DFT results

Nb3TaAs4 (C2) / HSE06 (remark: doubtful: it includes the strain energy of another functional's geometry) / mixing enthalpy with respect to I41md NbAs and I41md TaAs -1.720 meV/atom